compound	symmetry	system	functional	remark	result
Sc4Os7Ge6	Im-3m	Ti substituting for Sc, 1 in 8	DFT (r2SCAN)	-	average DOS within approximately ±0.4 eV of the Fermi level 0.658 states/eV per atom
Nb2Ta5C7	R-3m, rhombohedral	Cl_C (site 3 of 4), 14.3% Cl substitution	DFT (r2SCAN)	-	average nearest-neighbor distance at the 6-coordinate dopant site 2.778 angstrom; change in cell volume per atom 9.138 %
Mo3Nb2Ta	Amm2, orthorhombic	(110) surface, 7.8 Å thick film	DFT-PBEsol	-	work function 3.9 eV
UPd2Si2	Fmmm	Zn substituting for Pd, 1 in 12	DFT-PBEsol	-	lattice constant a 5.659 angstrom; length of lattice vector b 5.656 angstrom; lattice constant c 10.25 angstrom; average nearest-neighbor distance at the 4-coordinate dopant site 2.475 angstrom; change in cell volume per atom 0.066 %
AlGa5N2As4	Cm, monoclinic	-	AM05	-	calculated bandgap 0.0 eV
Ru6Ti5As	Immm, orthorhombic	(001) surface, 19.3 Å thick film	r2SCAN+D3(BJ)	-	specific surface energy 3.4 J/m^2
Rh5Hf4Sc	P4/mmm, tetragonal	(101) surface, 6.3 Å thick film	hybrid DFT (HSE06)	-	calculated bandgap 0.0 eV
Ti3ZrGe2	I4mm, tetragonal	(100) surface, 3.7 Å thick film	DFT-PBEsol	-	average DOS within approximately ±0.2 eV of the Fermi level 1.552 states/eV per atom
Ti2Ge	I4/mmm	(001) surface, 14.3 Å film	DFT-PBEsol	-	work function 3.7 eV
FeAl (iron monoaluminide)	Pm-3m, cubic	Ga_Fe, on 1 of 16 sublattice sites	DFT (r2SCAN)	doubtful	lattice constant a 2.927 angstrom; average nearest-neighbor distance at the 8-coordinate dopant site 2.641 angstrom; change in cell volume per atom 8.276 %
ZrVS4	Pc	(010) surface, 12.0 Å film	DFT-PBEsol	-	specific surface energy 0.9 J/m^2
Y4SrSe5	R-3m, rhombohedral	V_Se^{×} (site 1 of 3), relative to the pure elements, supercell of 30 atoms	hybrid DFT (HSE06)	doubtful: it includes the strain energy of another functional's geometry	E_f 4.1 eV